Within B3LYP-D4/C-PCM, the first intermediate in the aqueous cleavage of the Si-C bond of SiF3-CH2Cl (a cluster model of a low-k film, as made or after a plasma) by water (3 further explicit waters, in pure water, associative path; at this point: adduct) is found to have an internuclear distance of the scissile Si–C bond to the leaving group of 1.888 angstrom, a Si-O bond length (entering group) of 1.727 angstrom and an entering group–reaction centre–leaving group bond angle of 123 °.
Within B3LYP-D4/C-PCM, the third transition state in the aqueous cleavage of the Si-C bond of Si(OH)2F-CH3 (a cluster model of a low-k organosilicate) by two HF (3 further explicit waters, etchant at 1 mol/L, its parts already together, associative path; at this point: Si-C breaks and H transfer) is found to have an internuclear distance of the scissile Si–C bond to the leaving group of 2.122 angstrom and a magnitude of the unstable-mode frequency of 1478 cm⁻¹.
the gas-phase protolysis Si(CH3)4 + CH3CH2OH → Si(CH3)3(OCH2CH3) + CH4 was studied in ωB97X-D3(BJ), where its R_Si–C (reacting bond in reactant 1) equals 1.88 angstrom, its Mayer's bond order for the reacting silicon-carbon bond in the first-listed reactant equals 1.12, its Hirshfeld partial charge on the Si atom of the first reactant equals 0.39 e, its r(H-O) for the reacting bond of reactant 2 equals 0.96 angstrom and its H–O Mayer bond order in the second reactant (reacting bond) equals 0.98.
the first-order saddle point on the gas-phase protolysis pathway from SiCl(CH₃)₂(NH₂) + NH₃ to SiCl(CH₃)(NH₂)₂ + CH₄ (on the singlet surface) was studied in ωB97X-D3(BJ), where its d(Si–C) of the breaking bond equals 2.30 angstrom, its Mayer bond order of the scissile silicon–carbon bond equals 0.59, its d(H–N) of the breaking bond equals 1.22 angstrom, its Mayer bond order of the scissile hydrogen–nitrogen bond equals 0.50, its forming Si–N bond length equals 1.85 angstrom and its Si–N Mayer bond order (forming bond) equals 0.78.